Crystal	Case	Method	Zn–Se(leaving group) distance [Å]	Zinc–fluorine distance in the new bond [Å]	Angle θ between the newly formed bond and the bond to the leaving group (LG) [°]
intermediate state in Zn-Se bond cleavage by HF(aq) in ZnSe modeled as the cluster Zn(OH)(H2O)2-SeH	3 further explicit waters, etchant at 1 mol/L, a path on which the metal first binds the new group; at this point: with the bond whole and a new group other than water on the metal	B3LYP-D4/C-PCM	2.383	1.958	120